{"compound": "Rb2W3O9(TeO3)", "space_group": "P31c", "method": "DFT-r2SCAN", "formation enthalpy [eV atom⁻¹]": -2.17}
{"compound": "NiZnGe", "space_group": "F-43m", "method": "DFT-r2SCAN", "formation enthalpy [eV atom⁻¹]": -0.16}
{"compound": "Cu2In4Se7", "space_group": "C2", "method": "r2SCAN+rVV10", "formation enthalpy [eV atom⁻¹]": -0.59}
{"compound": "CuAuAl2Te4", "space_group": "I-42m", "method": "DFT-HSE06", "formation enthalpy [eV atom⁻¹]": -0.45}
{"compound": "HgGe5Si2As2", "space_group": "I-4m2", "method": "DFT-r2SCAN", "formation enthalpy [eV atom⁻¹]": 0.03}
{"compound": "YNi2", "space_group": "Fd-3m", "method": "DFT-r2SCAN", "formation enthalpy [eV atom⁻¹]": -0.37}
{"compound": "niobium triiodide", "space_group": "Pmmn", "method": "r2SCAN+rVV10", "formation enthalpy [eV atom⁻¹]": -0.61}
{"compound": "ordered Na0.5Li0.5CuH2", "space_group": "I-42m", "method": "DFT-HSE06", "formation enthalpy [eV atom⁻¹]": -0.10}